DFT results

According to rev-vdW-DF2, adsorbed CCHCHCCCHCHC on Pt(111) has a nearest surface Pt distance from adsorbate C of 1.97 Å and a longest C-C bond length in the adsorbate of 1.44 Å.